{"formula": "InAt", "sg": "Cmcm", "xc": "r2SCAN+rVV10", "electron band mass [m_e]": 0.17}
{"formula": "BiCuMgS3", "sg": "P2_1/m, #11", "xc": "r2SCAN", "electron band mass [m_e]": 0.48}
{"formula": "C14H9ClN4O2", "sg": "P2_1, #4", "xc": "r2SCAN+rVV10", "electron band mass [m_e]": 20.00}
{"formula": "Bi6MgO4(AsO4)4", "sg": "P-1, #2", "xc": "r2SCAN", "electron band mass [m_e]": 1.20}
{"formula": "MnIn2TiO6", "sg": "R3, #146", "xc": "r2SCAN+U", "electron band mass [m_e]": 0.38}
{"formula": "C16H20Mo6N6O22Zn", "sg": "P-1, #2", "xc": "r2SCAN+rVV10", "electron band mass [m_e]": 2.60}
{"formula": "Cr2PaTiO8", "sg": "I-4m2, #119", "xc": "r2SCAN+U", "electron band mass [m_e]": 1.20}
{"formula": "CrBON", "sg": "Pmc2_1, #26", "xc": "r2SCAN", "electron band mass [m_e]": 3.50}